Simulation summary

[GGA-PBEsol] Ti3Pt2NiGe3 (Imm2) (remark: doubtful): effective mass of electrons = 1.46 mₑ
[r²SCAN] Ba5SrTi4O14 (Amm2): effective mass of electrons = 0.68 mₑ
[SCAN] Li4SrAs2 (R-3m): effective mass of electrons = 0.41 mₑ
[r2SCAN+D3(BJ)-ATM+SOC] ScTlGeBr6 (P312) (remark: doubtful): effective mass of electrons = 3.06 mₑ